Simulation summary

Crystal	Symmetry	Case	Theory	Remark	Result
PdGe	Pnma, No. 62	slip on (001) with slip vector [010], glide-plane interlayer distance 0.98 Å, b the shortest and c the longest cell axis	PBEsol on r²SCAN geometries	not checked against measurements	unstable stacking fault energy γ<sub>usf</sub> with relaxation only normal to the slip plane 1220 mJ/m²
C	Fd-3m, No. 227	γ-line for a rigid shift of 1/6[11-2] on the (111) plane, twinning-type slip in the glide set, adjacent to an intrinsic stacking fault	HSE06 on r²SCAN geometries	not checked against measurements	unstable stacking fault energy γ<sub>usf</sub> relative to the perfect crystal, relaxed only along the fault normal 6432 mJ/m²; γ at the end point of the slip curve, zero at the perfect crystal, atoms relaxed only perpendicular to the slip plane 274 mJ/m²
AlAs	F-43m, No. 216	γ-line for a rigid shift of 1/2[1-10] on the (111) plane, on the shuffle plane, electron density n<sub>e</sub> = 10×10²⁰ /cm³ (free carriers)	DFT-r2SCAN	not checked against measurements	unstable stacking fault energy γ<sub>usf</sub> with in-plane relaxation also allowed 957 mJ/m²; fraction of the full slip at which the generalized stacking fault energy peaks, also relaxed laterally 0.5
Nb	Im-3m, No. 229	γ-line for a rigid shift of 1/2[1-11] on the (110) plane, 2% in-plane biaxial compression	LDA on r²SCAN geometries	not checked against measurements	unstable stacking fault energy γ<sub>usf</sub> with relaxation only normal to the slip plane 692 mJ/m²
ZnS	F-43m, No. 216	γ-line for a rigid shift of 1/2[1-10] on the (111) plane, on the shuffle plane, electron density n<sub>e</sub> = 2×10²⁰ /cm³ (free carriers)	DFT-r2SCAN	not checked against measurements	unstable stacking fault energy γ<sub>usf</sub> with in-plane relaxation also allowed 833 mJ/m²; fraction of the full slip at which the generalized stacking fault energy peaks, also relaxed laterally 0.5
InAs	F-43m, No. 216	γ-line for a rigid shift of 1/2[1-10] on the (111) plane, shuffle plane, p-type with a carrier density of 10×10²⁰ cm⁻³	DFT-r2SCAN	not checked against measurements	unstable stacking fault energy γ<sub>usf</sub> with in-plane relaxation also allowed 750 mJ/m²; fraction of the full slip at which the generalized stacking fault energy peaks, also relaxed laterally 0.5
GaSb	F-43m	slip by 1/2[1-10] on (111), in the shuffle set	DFT-r2SCAN	not checked against measurements	unstable stacking fault energy γ<sub>usf</sub> with relaxation only normal to the slip plane 1058 mJ/m²; fraction of the full slip at which the generalized stacking fault energy peaks, relaxed only along the normal 0.5; maximum restoring stress, relaxation along the plane normal only 8.41 GPa
WSi<sub>2</sub>	I4/mmm, No. 139	slip on (011) with slip vector [100], cut at d = 0.96 Å, normal strain ε<sub>⊥</sub> = −3% (tension positive), with the work term of the constant normal stress included	RPBE on r²SCAN geometries	not checked against measurements	unstable stacking fault energy γ<sub>usf</sub> with relaxation only normal to the slip plane 2451 mJ/m²